Computed values

With GGA-PBEsol, we obtain for a vanadium atom occupying an In lattice site in Ni3Sn-type InNi3 (1 in every 6 substituted) (remark: doubtful: the average over energy may be far from the value at the Fermi level itself, and can even change the other way) an electronic density of states near the Fermi level (within about 0.4 eV) of 1.181 states/eV per atom. Calculations on a film with its surfaces parallel to the (110) planes of NO2Zr5 (roughly 10 angstroms thick, using the ordered phase's crystallographic axes, outermost oxygen atoms replaced by carbon) with r²SCAN yield a theoretical bandgap energy of 0.0 eV. With r²SCAN, we obtain for a neutral Cd vacancy (next to 2 S and 2 Se) in Cd4S3Se (P-4m2) (32-atom cell, from the pure elements) a defect formation enthalpy ΔHf of 4.2 eV. With HSE06+D3(BJ), we obtain for trigonal CNb2STe (P3m1, No. 156) a theoretical bandgap energy of 0.0 eV. With vdW-DF-C09, we obtain for the C_{Se} defect in 2H-tungsten diselenide (1 in every 16 substituted) (remark: doubtful: it includes the strain energy of another functional's geometry) a substitution energy of 2.9 eV. With r²SCAN, we obtain for Ni substituting for Ti in TiSi2 (P3212) (1 in 9) an electronic density of states near the Fermi level (within about 0.4 eV) of 0.378 states/eV per atom. Calculations on a neutral Cr vacancy in TaCrGaC (P-6m2) (32-atom cell) with GAM yield an electronic density of states near the Fermi level (within about 0.4 eV) of 0.490 states/eV per atom, a spin polarisation in the vicinity of the Fermi level of 20.52 %, a total spin magnetic moment of the cell of 10.36 μ_B and a highest spin moment of any atom of 2.015 μ_B. Calculations on the (010) surface of Sc2S3 (Fddd) (5.1 Å film) with HISS yield a theoretical direct gap Eg,dir of 3.213 eV. Measurements on bulk Sc2S3 (Fddd) find a band gap of 2.8 eV. Calculations on a cubic Al2IrRh(110) slab (Fm-3m, No. 225) (d_slab = 10.5 Å) with r2SCAN+SOC yield a specific surface energy of 2.0 J m-2. Calculations on CaPdGe (P21/c) with HSE yield an electronic density of states near the Fermi level (within about 0.4 eV) of 0.314 states/eV per atom. Calculations on a film with its surfaces parallel to the (11-20) planes of AgCu2Ru (roughly 8 Å in thickness, outermost Ag sites occupied by Rh) with HISS yield an electronic density of states near the Fermi level (within about 0.2 eV) of 0.421 states/eV per atom. With HLE16, we obtain for an orthorhombic F6Pb2Sr(001) slab (Immm, No. 71) (d_slab = 18.6 Å) a valence band maximum below the vacuum level of 7.9 eV. Calculations on rhombohedral Al3GaMn3O12Y (R-3, No. 148) with GGA-PBEsol (remark: not the ground state) yield a formation energy from the elements of -2.5 eV per atom. Calculations on an orthorhombic ordered InP0.25As0.75(100) slab (Pmn2_1, No. 31) (d_slab = 10.7 Å) with HSE yield a theoretical bandgap energy of 1.4 eV. With GGA-PBEsol, we obtain for As substituting for S (site 2 of 3) in AlPS3Se (P1) (1 in 18) a theoretical HOMO-LUMO gap of 0.501 eV. Calculations on the (0001) surface of Mn3Ga4 (R-3m) (13.0 Å film) with GGA-PBEsol yield a specific surface energy of 1.5 J m-2.